Simulation summary

| formula | symmetry | theory | total magnetic moment per atom [Bohr magnetons per atom] |
|---|---|---|---|
| Sc4GaGeO | No. 63 | r2SCAN | 0.13 |